crystal & symmetry & system & theory & remark & result & observed \\
\hline
Nb2CN & R-3m & (11-20) surface, 7.9 Å film & PBEsol & - & density of states within about 0.2 eV of the Fermi energy 0.396 states/eV per atom & - \\
pyrite-type SnO$_2$ & Pa-3, #205 & (001) slab, 7.7 Å film & PBE+D3 & - & ionisation energy 7.4 eV & SnO2 (P42/mnm): ionisation energy = 8.6 eV \\
Hf3ZrN4 & Pm-3m & C substituting for N (next to 6 Hf), 25% C & PBE & doubtful & density of states within about 0.4 eV of the Fermi energy 0.273 states/eV per atom & - \\
NiBi2 & C2/m & (001) surface, 10.9 Å film & LDA & doubtful: it includes the strain energy of another functional's geometry & surface energy per unit area 0.5 J/m^2 & - \\
ordered In$_{0.75}$Ga$_{0.25}$Se & Pm, #6 & free-standing 2D crystal, 2 layers & r2SCAN+D3(BJ) & doubtful & conduction band minimum below the vacuum level 4.6 eV & - \\
AgBi$_2$S$_3$Br & P2$_1$/m, #11 & - & PBEsol & - & lowest zone-centre optic mode frequency (negative when imaginary) 26.73 cm^-1 & - \\
ordered Ge$_{0.25}$Si$_{0.75}$ & R3m, #160 & (11-20) slab, 5.8 Å film, hydrogen-capped & HSE06@PBE & - & ionisation energy 5.2 eV & - \\
Zr$_3$WMo$_2$N$_6$ & P1, #1 & $\mathrm{W_{Mo}}$[0] center (site 2 of 2), 36-atom cell & PBEsol & - & density of states within about 0.4 eV of the Fermi energy 0.264 states/eV per atom & - \\
ordered W$_{0.5}$Mo$_{0.5}$Se$_2$ & Pmmn, #59 & free-standing 2D crystal, 3 layers & WC & - & ionisation energy 5.0 eV & - \\
SnSi$_2$O$_6$ & C2/c, #15 & (001) slab, 10.2 Å film & HSE06@PBE & - & conduction band minimum below the vacuum level 5.6 eV & - \\
ZrGa$_3$ & I4/mmm, #139 & - & r2SCAN & - & density of states within about 0.4 eV of the Fermi energy 0.269 states/eV per atom & - \\
In2GaAs3 & P3m1 & (11-20) surface, 8.4 Å film & HSE06+D3(BJ) & - & computed minimum direct band gap 1.636 eV & - \\